With DFT-HSE06, we obtain for InGa$_{2}$NAs$_{2}$ (Imm2) an E$_{f}$ of -0.1 eV per atom. With RPA@r²SCAN, we obtain for LiHfZrN3 (C2/m) an E$_{f}$ of -1.6 eV per atom. With DFT (LDA), we obtain for CaSnZnCdO4 (Pm, #6) an E$_{f}$ of -1.9 eV per atom. Calculations on Ir$_{2}$CoNiRh$_{2}$Al$_{8}$ (Imm2) with DFT-r2SCAN yield an E$_{f}$ of -0.8 eV per atom. With PET-MAD-S 1.6 (machine-learned potential), we obtain for InTiF$_{5}$ (Imm2) an E$_{f}$ of -3.2 eV per atom. With r²SCAN+SOC, we obtain for Sc$_{3}$Au$_{2}$Al$_{4}$ (C2/m) an E$_{f}$ of -0.7 eV per atom. With DFT-HSE06, we obtain for Sr$_{2}$CaYMg$_{8}$Pt$_{4}$ (Cm) an E$_{f}$ of -0.7 eV per atom. With MACE-MPA-0 (machine-learned potential), we obtain for In4Sn4Bi3Sb (P3m1) an E$_{f}$ of 0.0 eV per atom. With BEEF-vdW, we obtain for 1T'-TaTe$_{2}$ (C2/m) an E$_{f}$ of -0.3 eV per atom. Calculations on ScCu$_{2}$Al$_{3}$ (P6/mmm) with r²SCAN+SOC (remark: doubtful: it includes the strain energy of another functional's geometry) yield an E$_{f}$ of -0.4 eV per atom. Calculations on ScAgCuIn (F$\bar{4}$3m) with DFT-r2SCAN yield an E$_{f}$ of -0.3 eV per atom. With PET-OMAD-S (machine-learned potential), we obtain for Li$_{4}$ScIn$_{3}$Te$_{8}$ (C2/m) an E$_{f}$ of -0.7 eV per atom.